Simulation summary

* ZnAgPtSc (F-43m, cubic), (1 1 0) face, 9.0 Å thick layer: DFT (LDA) calculated VBM–CBM gap 0.00 eV
* Sn5AuSb4 (I4/mmm, tetragonal), (1 0 0) face, 6.4 Å thick layer: HISS calculated VBM–CBM gap 0.00 eV
* CuGdS2 (P2_1/c, monoclinic), (1 0 0) face, 12.5 Å thick layer: DFT-r2SCAN calculated VBM–CBM gap 1.54 eV
* Te2Se (R3m, rhombohedral): HSE06+D3(BJ) calculated VBM–CBM gap 0.76 eV